amorphous SiO2 slab carrying 4.1 F atoms per nm² of surface, etch step (*O)SiF3 + ClF3(g) → *OClF2 + SiF4(g) (ClF3 breaking the last Si-O back bond; once the site has reacted with 2 HF), at the Si that starts bonded to F at 1.56, F at 1.57, F at 1.57 and O at 1.60 Å, whose 1.60 Å bond breaks, 1.45 nm² cell by r2SCAN+rVV10 (remark: one patch of a glass that a learned potential made; one site of one small amorphous model; the surface is metastable, as it has a lower form; so low a frequency is only rough) -> lower bound on the transition state's imaginary frequency 41 cm-1